Computed values

Compound  Symmetry  System  Functional  Surface energy of the lowest termination of (001) where Si is richest [J/m²]
Er3Si5  P-62m  face: (0 0 1), rich: Si  r2SCAN meta-GGA  1.49